According to transition-state theory on optB88-vdW//r2SCAN+rVV10 (no better than guessing on published processes), the initial uptake of bis(ethylbenzene)molybdenum after the inhibitor acetic acid (100 Pa; a layer with a one-molecule gap in each cell wherever it stays) on clean TiN(100) vs. a-Al2O3 with 7.2 OH/nm² (at 10 Pa precursor) (remark: r2SCAN+rVV10 missed its lab check on sticking probabilities; first steps on ideal surfaces, not a film's selectivity; one patch of a glass that a learned potential made; the slab has a lower form; this approach missed its lab check on selectivity; uptake on Al2O3 is rough; uptake on TiN(100) is rough) has a log10 of the uptake rate on TiN(100) over that on Al2O3 at 150 °C of -10.8, a log10 of the uptake rate on TiN(100) over that on Al2O3 at 250 °C of -9.1 and a log10 of the uptake rate on TiN(100) over that on Al2O3 at 350 °C of -7.9.
At the r2SCAN level, ScRhSi (Pnma, No. 62) (structure optimized with r2SCAN, axes chosen so that c > a > b) shows a ballistic conductance per unit area across the (111) plane of 0.321 ×10¹⁵ S/m².
According to r2SCAN+rVV10, lanthanum-doped HfO2, monoclinic P21/c polymorph, 18.8% cation-site substitution, 4.69% of O sites vacant as compensation (stress-free, Hf26La6O61 SQS supercell, one configuration) has a La effective coordination number of 6.5, a d_mean(La), bond length of 2.397 angstrom, a Hf effective coordination number of 6.3, a d_mean(Hf), bond length of 2.120 angstrom, an O effective coordination number of 3.1 and a d_mean(O), bond length of 2.142 angstrom.
At the r2SCAN + Boltzmann transport with a constant mean free path level, rock-salt LaS (Fm-3m, No. 225) (r²SCAN geometry) (remark: this method missed its lab check; without dispersion, so weakly bound layers or chains may lie too far apart) shows an effective carrier density derived from the magnitude of the averaged Hall coefficient at 295 K of 2.32 ×10²² cm⁻³ and a Hall-effect mobility at 295 K per nm of carrier mean free path of 2.36 cm²/(V s).
At the HISS level, oxygen vacancy with 2 incorporated hydrogen atoms near the interface of amorphous SiO2 on amorphous InGaZnO4 (2.2 Å from interface 1 on the amorphous InGaZnO4 side) (remark: one site in one model; a lower structure may be missing; the passivant doesn't stay bonded at the defect; includes a wider rearrangement of the stack; an unsure charge correction; not checked against measurements) shows an E_bind(2 H) referenced to free atoms, positive for binding, at E_F = E_V of a-InGaZnO4 of 12.45 eV and a binding energy of 2 H relative to free atoms (positive = bound), with the Fermi level at midgap of amorphous InGaZnO4 of 8.89 eV.
At the rev-vdW-DF2//r2SCAN+rVV10 level, the reaction MoCl5 → MoCl4* + Cl* (dissociative adsorption) on bare Ru(0001) facet (lateral cell area of 1.01 nm²) (remark: not checked against measurements) shows an adsorption energy prior to reaction, negative for binding of -5.23 eV and a ΔE_rxn from the separated reactants to the product, at the most favourable site found of -5.90 eV.
According to HSE06 band edges on the r2SCAN+rVV10 line-up, a shorted KNbO3-based FeCAP (P4mm phase, (001) orientation) with Au(001) electrodes (17 cation planes thick, ending in KO, fcc Au strained to fit the film, abrupt single-domain model) (remark: this method missed its lab check; a band edge is near the Fermi level in r2SCAN+rVV10, so carriers may spill into the film) has a conduction-band offset from the electrode Fermi level (P away from the interface) of 2.08 eV, an electron injection barrier at the electrode to which the polarization points of 1.65 eV, a p-type Schottky barrier with polarisation pointing away from the interface of 0.83 eV and a p-type Schottky barrier with polarisation pointing towards the interface of 1.26 eV.
According to HSE06 ΔSCF, an O atom (bonded to 3 Hf at 2.03 to 2.24 Å; 2.2 Å from the defect's centre; 2.9 Å into the monoclinic HfO2 from the interface) at an O vacancy (charge +2; 1.8 Å into the monoclinic HfO2 from the interface) in a stack of interface model of monoclinic HfO2(001) on a-SiO2 (remark: atoms' shifts narrowly missed their lab check; one small model of the interface; atoms move off their sites) has an O 1s binding energy shift with respect to the same atom without the defect of 0.79 eV.
According to r2SCAN, an extra Al atom in amorphous SiO2 of ordinary density, built by bond switching (charge +1, mean over cells) (remark: not checked against measurements; the glass is a bond-switching model; a lower path may be missing) has a migration barrier over 10 Å from the lowest-energy site of 2.01 eV.
At the PBEsol + Boltzmann transport with a constant mean free path level, ZrRhP (Pnma) (r2SCAN structure, axes b < a < c) (remark: not checked against measurements) shows a three-axis-averaged transverse orbital Δρ/ρ(0) at Bℓ = 100 T nm (ℓ the mean free path) of 5.8 %, a three-axis-averaged transverse orbital Δρ/ρ(0) at Bℓ = 1000 T nm (ℓ the mean free path) of 240 %, a three-axis-averaged longitudinal orbital magnetoresistance at Bλ = 100 T·nm of 1.1 % and a three-axis-averaged longitudinal orbital magnetoresistance at Bλ = 1000 T·nm of 16 %.
At the B2GP-PLYP-D3(BJ)//ωB97X-D3(BJ) level, the gas-phase dissociative ionization e⁻ + IrCp(NH3) → Ir(NH3) + Cp⁺ + 2 e⁻ (remark: not checked against measurements; spin-contaminated) shows a thermochemical threshold E_th(0 K) of 11.92 eV.
According to r2SCAN, interstitial H in amorphous In-Ga-Zn-O with an In:Ga:Zn atomic ratio of 1:1:4 (charge -1, H coordinated by Zn at 1.67 Å and In at 1.96 Å, nearest-neighbour O of H at 2.64 Å) (remark: a learned potential made the glass; this method's wavenumbers just missed their lab check) has a highest H vibrational frequency in the harmonic approximation of 1530 cm^-1 and a H Bader charge of -0.44 e.
At the optB88-vdW//r2SCAN+rVV10 level, the reaction [C4H10O3P]H* + HfCl4 → [C4H10O3P]HfCl3* + HCl at a full inhibitor layer of butylphosphonic acid (bound by BuPO3H2 + OH* → PC4H10O3* + H2O; 3.3 per nm²) on non-crystalline HfO2 with 6.7 surface OH groups per square nanometer (slab cell with a surface area of 1.19 nm²) (remark: not checked against measurements; an unconfirmed saddle; one patch of a glass that a learned potential made) shows a saddle-point energy relative to the isolated reactants of -0.77 eV and an activation barrier from the adsorbed state of 0.49 eV.
At the HSE06 on r2SCAN geometries level, an O atom (bonded to 2 In, 1 Ga and 1 Zn; 3.33 Å from the defect) at an O vacancy (charge 0; the missing O was bonded to 3 In and 1 Ga; nearest metals In at 1.4 Å, Ga at 2.1 Å, In at 2.3 Å, In at 2.6 Å and Zn at 3.3 Å) in amorphous In-Ga-Zn oxide (In:Ga:Zn = 3:2:1) (remark: such values missed their lab check; a learned potential made the glass; it may ionize in a larger cell) shows a ¹⁷O C_Q of -2.94 MHz.
According to LDA, w-Zn0.67Mg0.33O with 4.17% Hf and 4.17% compensating vacancies on the cation sublattice (stress-free, Zn28Mg16Hf2O48 SQS supercell, one configuration) (remark: not checked against measurements) has a piezoelectrically stiffened longitudinal sound velocity along the c axis of 5.57 km s⁻¹.
According to RPBE-D3//r2SCAN+rVV10, SiCl4 adsorbed on hydroxylated MgO(111), with 13.1 bridging OH per nm² (intact molecule, surface coverage 1.09 nm^-2) (remark: not checked against measurements; a bond of the surface opens) has an adsorption energy (negative if bound) of -0.80 eV.
At the PBEsol with spin–orbit coupling + a Boltzmann-Landauer line model level, a polycrystalline CsCl-type IrAl interconnect line with a 2 nm nonconducting liner (trench twice as deep as wide, 295 K, diffuse walls, grains as long as the conductor is wide) (remark: not checked against measurements; some of the line model's inputs missed their lab checks; the functionals differ widely on the bulk resistivity; the grain boundaries' resistance may not be converged) shows a unit-length resistance of the line at a trench width of 10 nm of 16200 Ω/μm, a unit-length resistance of the line at a trench width of 15 nm of 3220 Ω/μm, a unit-length resistance of the line at a trench width of 20 nm of 1160 Ω/μm and a unit-length resistance of the line at a trench width of 50 nm of 62.5 Ω/μm.
According to HSE06 on r2SCAN geometries, an In atom (bonded to 5 O at 1.99 to 2.34 Å) in amorphous-phase In2O3 (sample 3, generated by quenching, no defect introduced) (remark: such values missed their lab check, which had only other elements; a learned potential made the glass) has an indium-115 quadrupolar coupling C_Q of -345 MHz.
At the r2SCAN level, a free-standing 1.05 nm diameter [100] nanowire of NiSi2 (Fm-3m) (36 atoms per repeat, as Ni12Si24) (remark: not checked against measurements) shows an excess energy with respect to bulk at 0 K of 0.472 eV atom⁻¹ and an energy relative to bulk, normalised to the nominal surface area (T = 0 K) of 1.53 J m⁻².
According to HSE06 + Boltzmann transport with a constant mean free path, La4Sb3 (I-43d, No. 220) (r²SCAN geometry) (remark: the same calculation in r2SCAN missed its lab check; without dispersion, so weakly bound layers or chains may lie too far apart; the mean Hall coefficient's sign depends on the scattering that is assumed) has an effective carrier density derived from the magnitude of the averaged Hall coefficient at 295 K of 2.51 ×10²² cm⁻³ and a Hall-effect mobility at 295 K per nm of carrier mean free path of 0.980 cm²/(V s).
According to CCSD(T)//ωB97X-D3(BJ), the gas-phase dissociative ionization e⁻ + InMe(SH) → In(SH) + CH3⁺ + 2 e⁻ (remark: not checked against measurements) has a thermochemical threshold E_th(0 K) of 10.57 eV.
According to RPBE at r2SCAN's lattice, C on As's site in CuAu-I ordered InGaAs2 (P-4m2) (In and Ga in alternate (001) planes (the real alloy is mostly random), charge -1, C2v symmetry, local vibrational mode: the highest of 3) has a vibrational wavenumber in the harmonic approximation using a cell with 64 sites and a single k point of 564 cm^-1.
At the LDA level, zincblende ZnO with 50% Be cation substitution (stress-free, Zn24Be24O48 SQS supercell, one configuration) (remark: not checked against measurements) shows an a-axis lattice parameter of 4.120 angstrom.
According to transition-state theory with Eckart tunneling on r2SCAN-D4//ωB97X-D3(BJ), the gas-phase reaction HfCpCl3 + SiH3OSiOSiH3 → Hf(SiCl(OSiH3)2)CpCl2 (second reactant: a molecular model of a twofold Si, which is a silylene; surface modeled: silica) (remark: not checked against measurements; another of the model's groups binds in the highest saddle, which may lie too low; overstated, as the saddle lies below the reactants) has a log₁₀[k_∞(100 °C)/(cm³ molec⁻¹ s⁻¹)] of -14.1, a log₁₀[k_∞(200 °C)/(cm³ molec⁻¹ s⁻¹)] of -14.8, a log₁₀[k_∞(300 °C)/(cm³ molec⁻¹ s⁻¹)] of -15.2 and a log₁₀[k_∞(400 °C)/(cm³ molec⁻¹ s⁻¹)] of -15.5.
According to rev-vdW-DF2, the reaction MoO(PhEt)* → MoO* + PhEt* on Mo(321) (PhEt: ethylbenzene) has a d_TS(Mo-C), breaking bond of 3.21 angstrom, an imaginary frequency of the transition state (magnitude, rigid slab) of 77 cm^-1, a transition-state net Bader charge of the adsorbate of -1.47 e and a zero-point energy correction to the forward activation energy of 0.05 eV.
According to HSE06 on r2SCAN geometries, an O atom (bonded to 2 In and 1 Ga at 1.85 to 2.12 Å) in amorphous InGaZnO_x (In/Ga/Zn molar ratio 4/1/1) (sample 3, generated by quenching, no defect introduced) (remark: such values missed their lab check; a learned potential made the glass) has a ¹⁷O C_Q of 5.56 MHz.
According to scalar-relativistic PBE0, an isolated pair of neutral Mo and Tl atoms (lowest electronic state found, relative to the separate atoms) (remark: not checked against measurements) has a pair interaction energy at an interatomic distance of 0.4 Å of 7767.1 eV, a pair interaction energy at an interatomic distance of 0.45 Å of 5420.1 eV, a pair interaction energy at an interatomic distance of 0.5 Å of 3876.7 eV, a pair interaction energy at an interatomic distance of 0.6 Å of 2136.3 eV, a pair interaction energy at an interatomic distance of 0.7 Å of 1247.0 eV and a pair interaction energy at an interatomic distance of 0.8 Å of 741.2 eV.
At the LAK on r2SCAN geometries level, an In atom (neighbours O at 2.06, 2.11, 2.12, 2.28 and 2.37 Å; nearest metal In at 3.20 Å; 2.33 Å from the defect) at an O vacancy (charge +1; the missing O was bonded to 2 In and 1 Ga; nearest metals In at 2.1 Å, In at 2.3 Å, Ga at 3.3 Å, In at 3.4 Å and In at 3.6 Å) in amorphous indium gallium oxide with an atomic In:Ga ratio of 1:1 (remark: a learned potential made the glass; it may ionize in a larger cell; this form is never the stable one in HSE06) shows a spin-up minus spin-down s-electron count in the atomic PAW sphere of 0.015 electrons, a p-electron spin moment of the atom within its PAW sphere of 0.004 electrons and an on-site d spin population (PAW sphere) of 0.003 electrons.
According to optB88-vdW//rev-vdW-DF2, CH2CHCHCH2 adsorbed on Si-terminated C54-TiSi2(111) (remark: the same calculation in rev-vdW-DF2 missed its lab check on binding energies) has an adsorption Gibbs free energy ΔG_ads(T, p) at T = 200 °C and p = 10 Pa, harmonic approximation of 0.16 eV, an adsorption Gibbs free energy ΔG_ads(T, p) at T = 300 °C and p = 10 Pa, harmonic approximation of 0.43 eV and an adsorption Gibbs free energy ΔG_ads(T, p) at T = 400 °C and p = 10 Pa, harmonic approximation of 0.71 eV.
According to PBEsol on HSE06 geometries, sodium on the gallium site in α-GaN (charge +1, spin 3/2, about C3v symmetry, nucleus: Ga with 4 N at 1.91 to 1.96 Å, 3.35 Å from the atom with the most spin, mean of 3 alike) (remark: the isotropic part lacks core polarization) has an isotropic hf interaction constant a of ⁶⁹Ga of -16.2 MHz and a dipolar hyperfine coupling T(⁶⁹Ga) (A∥ = A_iso + 2T) of 0.63 MHz.
According to HSE06, chlorine at a substitutional site in cubic diamond (C) (+2 charge state with 1 unpaired e⁻) (remark: from a small supercell, whose images affect the defect strongly) has a Cl–C interatomic distance (3 closest C neighbours) of 1.71 angstrom and a 4th shortest Cl–C interatomic distance of 2.01 angstrom.
According to r2SCAN+rVV10, the antipolar Pbca phase of Hf0.5Zr0.5O2 with Ca substituted on 3.12% of the cation sites and 1.56% of the O sites vacant for charge compensation (polar-phase (111) in-plane lattice, ε_∥ = +2%, this phase in its lowest-energy epitaxial orientation, single quasirandom Zr16Hf15CaO63 supercell) (remark: not checked against measurements) has a shortest pseudocubic lattice parameter of 5.076 angstrom, an intermediate edge length of the pseudocubic cell of 5.123 angstrom and a length of the longest pseudocubic cell edge of 5.295 angstrom.